With DFT (PBEsol), we obtain for the band of the scissor of CH2 bonded to C and O (mixed with the antisymmetric deformation of CH3 bonded to C; one mode per cell) at the reacting site after the step O-H* + SiMe3(OEt) → O-SiMe2(OEt)* + CH4 on amorphous SiO2 surface carrying 4.1 × 10¹⁴ OH/cm² (cell covering 1.5 square nanometres) (remark: not checked against measurements; one small patch, and a learned potential made the glass; the product may have lower forms) an integrated IR absorption intensity per cell, polarised along the surface normal of 1.3 km/mol.